DFT-r2SCAN gives cubic MgRb6Si8 [Pa-3] a net magnetization of 0.00 μ_B/atom.

r2SCAN+rVV10 predicts that triclinic Bi4O5S [P1] has a density ρ of 8.98 g/cm3, an energy relative to competing phases of 63 meV atom⁻¹ and an atomization energy per atom of 3.92 eV/atom.

DFT-r2SCAN predicts that PdSi3 [P31m] has a density ρ of 4.50 g/cm3, an energy relative to competing phases of 108 meV atom⁻¹, an atomization energy per atom of 4.67 eV/atom and an electronic density of states at the Fermi level N(EF) of 0.14 per eV per atom.

r2SCAN+rVV10 predicts that trigonal CrSeI [P3m1] has a density ρ of 5.54 g/cm3 and an atomization energy per atom of 3.34 eV/atom.